Calculated properties

SevenNet-0 (machine-learned potential) predicts that the (10-11) surface of IrTe2 [P-3m1] (8.6 Å film) has a surface energy per unit area of 0.3 J m⁻². DFT (PBEsol) gives trigonal Mo$_2$Nb [P$\bar{3}$m1, #164] a ΔE$_f$ of 0.3 eV per atom. PET-OMAD-S (machine-learned potential) predicts that the (010) surface of Ta3CN2 [Amm2] (13.7 Å film) has a surface energy per unit area of 3.2 J m⁻². DFT (PBE) gives the (100) surface plane of matlockite (PbFCl) [P4/nmm, #129] (6.1 Å thick) an ionization energy of 6.4 eV. DFT (PBEsol) gives the (11-20) surface of AuAg [R-3m] (7.3 Å film) a workfunction of 4.7 eV. PBE+D3(BJ) predicts that 3R-WS$_2$ [R3m, #160] has a calculated minimum vertical band gap of 1.918 eV. When it is measured, the smallest direct gap is 2.06 eV (3R, 77 K, A exciton transition energy, exciton binding not added). DFT-LDA predicts that the (10$\bar{1}$0) surface plane of trigonal Zr$_3$CN$_2$ [P$\bar{3}$m1, #164] (5.6 Å thick) (remark: doubtful: it includes the strain energy of another functional's geometry) has a surface energy per unit area of 3.2 J m⁻². PW91 predicts that the (001) MgCuO2 surface [I4_1/amd] (thickness t = 9.1 Å) has a density of electronic states g(E) within roughly 0.2 eV on either side of the Fermi level of 0.374 states/eV per atom. DFT (PBEsol) gives a B-for-N substitution ($\mathrm{B_{N}}$) (next to 3 Hf and 3 Ti) in rhombohedral Ti$_3$Hf$_2$CN$_4$ [R$\bar{3}$m, #166] (8.33% B doping) a density of electronic states g(E) within roughly 0.4 eV on either side of the Fermi level of 0.321 states/eV per atom. DFT-LDA gives a freestanding sheet of rhombohedral BiSbTe$_3$ [R3m, #160] (3-layer-thick film) a hole effective mass m$_h$* harmonically averaged over directions of 0.447 m₀. optB88-vdW predicts that an In-for-Al substitution ($\mathrm{In_{Al}}$) in rhombohedral AlMg [R$\bar{3}$m, #166] (on 1 of 16 sublattice sites) has a density of electronic states g(E) within roughly 0.4 eV on either side of the Fermi level of 0.424 states/eV per atom. HSE06@PBE gives a sheet of Bi6Se2STe6 a calculated band gap of 1.4 eV. DFT (PBE) gives tetragonal MnS [I$\bar{4}$m2, #119] an a of 3.913 Å and a unit cell dimension c of 5.380 Å. DFT (PBEsol) gives rhombohedral Zr$_4$LuLa$_3$O$_{14}$ [R$\bar{3}$m, #166] (remark: doubtful) a hole effective mass m$_h$* harmonically averaged over directions of 0.873 m₀. DFT (PBE) predicts that the (11$\bar{2}$0) surface plane of rhombohedral Li$_4$SrCTe [R3m, #160] (6.4 Å thick) (remark: doubtful: the cells may differ in a second way, such as a distortion that only some of them made, so their differences needn't come from the stated change) has a surface energy per unit area of 0.4 J m⁻². SevenNet-0 (machine-learned potential) gives the (001) surface plane of alpha-MoSi$_2$ (3.9 Å thick) a surface energy per unit area of 1.6 J m⁻².